At the HSE06 on r²SCAN geometries level, an O atom (bonded to 2 In and 1 Ga; 3.99 Å from the defect) at interstitial H (charge -1; as H on metal; nearest metals In at 1.8 Å, Zn at 2.7 Å, Zn at 2.7 Å, Ga at 2.9 Å and Ga at 3.3 Å) in amorphous InGaZnO4 of low density (5.24 g/cm³) (remark: such values missed their lab check; a learned potential made the glass; usually not the lowest form at this charge) shows a NQCC C_Q for ¹⁷O of 4.31 MHz.